Q: What does PBEsol give for CsCl-type RbCl (uniaxial [110] strain of +1.2%)?
A: The lowest ω_opt(Γ) (< 0 if imaginary) is 93.79 1/cm and the mean high-frequency relative permittivity is 2.744.
When unstrained RbCl (Fm-3m) is measured, the electronic permittivity is 2.18 (298 K).

Q: What does MACE-MPA-0 (machine-learned potential) give for NbTeF2 in P4/mmm (+3.6% biaxial strain parallel to (001))?
A: The lowest ω_opt(Γ) (< 0 if imaginary) is -83.35 1/cm.

Task: estimate the PBE+D3(BJ) result for CdCl2 in R-3m (+2% biaxial (0001) strain at constant perpendicular cell length).
Answer: lowest ω_opt(Γ) (< 0 if imaginary) 122.0 1/cm, mean high-frequency relative permittivity 3.391, mean long-wavelength refractive index 1.842 and double refraction (ne − no) -0.199
In the lab, unstrained CdCl2 (R-3m) shows a refractive index of 1.85 (at 589 nm, middle principal value).

Q: What does MACE-MPA-0 (machine-learned potential) give for Au2Ti in I4/mmm (-0.8% biaxial strain parallel to (001))?
A: The lowest ω_opt(Γ) (< 0 if imaginary) is 115.5 1/cm.

Task: estimate the PBEsol result for orthorhombic BaCl2 in Pnma (-0.75% biaxial strain in the (100) plane).
Answer: lowest ω_opt(Γ) (< 0 if imaginary) 35.00 1/cm, mean high-frequency relative permittivity 3.396 and mean long-wavelength refractive index 1.843
Experimentally, unstrained BaCl2 (α, Pnma) has a refractive index of 1.73 (at 589 nm).

Q: What does PET-OMat-S (machine-learned potential) give for GaAl4InN6 in P3m1?
A: The lowest ω_opt(Γ) (< 0 if imaginary) is 76.56 1/cm.

Task: estimate the PBEsol result for Ga2AlAs3 in Imm2 (-1.6% uniaxial strain along [010]).
Answer: lowest ω_opt(Γ) (< 0 if imaginary) 73.12 1/cm

Task: estimate the LDA result for SnSi5 in P3m1.
Answer: lowest ω_opt(Γ) (< 0 if imaginary) 65.36 1/cm